DFT results

According to r²SCAN+U, MoCrO<sub>4</sub>F (101) (P4/nmm) (terminated by a half layer of Cr<sub>2</sub>O<sub>4</sub>, with Mo beneath) has a site-projected magnetic moment of the outermost Cr atoms of 2.26 Bohr magnetons. According to r2SCAN, WSrON<sub>2</sub> (P1) has a calculated E<sub>g</sub>^dir of 0.87 eV and a calculated E<sub>g</sub> (with SOC) of 0.85 eV. According to r2SCAN, Al<sub>2</sub>Ti (I4<sub>1</sub>/amd) has a NN Al–Al separation of 2.72 Å and a minimum Ti–Al interatomic distance of 2.73 Å. According to r²SCAN with HSE06 band edges, Sc on Mg's site in magnesite (MgCO3) (R-3c) (in the growth that favours it most) has a formation energy E<sub>f</sub> of the defect with charge +1 for a Fermi level at the top of the valence band of -3.06 eV, a formation energy E<sub>f</sub> of the defect with charge 0 for a Fermi level at the top of the valence band of 2.58 eV, a formation energy E<sub>f</sub> of the defect with charge -1 for a Fermi level at the top of the valence band of 8.35 eV, a formation energy E<sub>f</sub> of the defect with charge -2 for a Fermi level at the top of the valence band of 15.25 eV and a formation energy E<sub>f</sub> of the defect with charge -3 for a Fermi level at the top of the valence band of 22.33 eV. According to r2SCAN, Nd<sub>3</sub>S<sub>4</sub> (100) (I-43d) (terminated by 2 S, with 2 Nd beneath) has a workfunction of 3.01 eV. At the r2SCAN level, C36 Zn<sub>2</sub>Hf (0001) (P6<sub>3</sub>/mmc) (Hf-terminated, with Zn beneath) shows a workfunction of 3.69 eV. According to r²SCAN+U, a neutral O vacancy in FeTi2O2(PO4)2 (P21/c) (site 4e at 0.06 0.75 0.91, O-rich) has a change in total magnetic moment of 0.0 Bohr magnetons. According to r2SCAN, MnVTa (Cmcm) has a calculated E<sub>g</sub> (with SOC) of 0.00 eV. According to r2SCAN, melilite-type ZnCa<sub>2</sub>Ge<sub>2</sub>O<sub>7</sub> has a calculated bandgap energy of 3.69 eV. At the HSE06 level, Ge<sub>7</sub>Si<sub>25</sub> (001) (P1) (GeSi<sub>3</sub>-terminated, with Ge<sub>2</sub>Si<sub>2</sub>, GeSi<sub>3</sub> and GeSi<sub>3</sub> beneath, from the bulk band edges) shows an electron affinity (EA) of 4.08 eV. At the r²SCAN with HSE06 band edges level, a Te monovacancy (V<sub>Te</sub>) in AlScTeO<sub>6</sub> (P-31c) (remark: further charges may be stable) shows a full width at half maximum of the emission band at 300 K for electron capture at charge -1 of 0.70 eV. According to r²SCAN with HSE06 band edges, an O monovacancy (V<sub>O</sub>) in Cd<sub>2</sub>Na<sub>14</sub>O<sub>9</sub> (P-3) (position 1a, x/a = 0, y/b = 0, z/c = 0) (remark: further charges may be stable) has an emission bandwidth at 300 K for hole capture by a center of charge +1 of 0.50 eV. According to HSE06, yttrium hydroxide sulfate (100) (P2<sub>1</sub>/c) (OH-terminated, with O and O beneath, from the bulk band edges) has an electron affinity (EA) of 1.19 eV. At the HSE06 level, a random solid solution of Ga<sub>1.958</sub>Dy<sub>0.042</sub>O<sub>3</sub> (C2/m) (remark: 4f levels left out) shows a calculated bandgap energy of 4.18 eV. According to r²SCAN+U, Magnéli phase V<sub>7</sub>O<sub>13</sub> has a minimum V–O interatomic distance of 1.70 Å. At the PBE0 level, an Al–N defect pair (Al<sub>La</sub>–N<sub>O</sub>) in A-lanthanum(III) oxide (remark: the host may rearrange around Al_La–N_O(+7); Al_La–N_O(+7) may not be converged; Al_La–N_O(+5) may not be converged) shows a trap level E<sub>t</sub> − E<sub>v</sub> (+5/+7) of 0.91 eV.